{"compound": "a-SiO2 (4.1 OH/nm²)", "system": "(dimethylamino)trimethylsilane adsorbed, 1.45 nm² supercell", "method": "r2SCAN+rVV10", "remark": "one patch of a glass that a learned potential made; the slab has a lower form", "minimum N(molecule)–H(surface) distance [Å]": 1.61, "maximum adsorption-induced Si–N bond stretching in the molecule [%]": 3, "net molecular charge in the adsorbed state (Bader partitioning) [e]": 0.12}